Crystal  Space group  System  Method  Remark  Result
Ni3AgCuAl3  Pmm2, orthorhombic  -  TM  -  electronic density of states near the Fermi level (within about 0.2 eV) 0.470 states/eV per atom
Sc2MnIr2NiAl2  P-4m2, tetragonal  -  PBEsol  -  magnetic moment per atom 0.2 μB per atom
W2S3Se  Cm, monoclinic  +2.4% biaxial strain parallel to (100)  GFN1-xTB (tight binding)  doubtful: it relaxed to a cell whose proportions differ from the given one's by over 8%  mean atomic volume 18 Å³ per atom
IrCo4Al5  P4/mmm  -  r²SCAN  -  mean atomic volume 12 Å³ per atom
Mg2Gd3In  Cmmm, orthorhombic  -  PET-OMat-S (machine-learned potential)  -  mean atomic volume 28 Å³ per atom
SbAlPAs  Cm, monoclinic  -  MACE-MPA-0 (machine-learned potential)  -  K_0 38 GPa
Ba2AgIn2O6  C2/m, monoclinic  -  MVS  -  electronic density of states near the Fermi level (within about 0.4 eV) 0.213 states/eV per atom
cubic inverse perovskite Ca3SiO  -  -  PBEsol  -  formation enthalpy -1.5 eV atom⁻¹